Computed values

Formula & Symmetry & Case & Theory & Remark & Result \\
\hline
cubic CsSnI3 & Pm-3m, no. 221 & biaxially strained by -2.4% in the (111) plane, cell otherwise fixed & PBEsol & doubtful & strain-induced change in total energy 6.496 meV atom⁻¹ \\
WSTe & R3m, no. 160 & biaxially strained by +1% in the (0001) plane & PBE+D3(BJ) & - & strain-induced change in total energy 2.664 meV atom⁻¹; mean in-plane stress (negative in compression) 2.111 GPa \\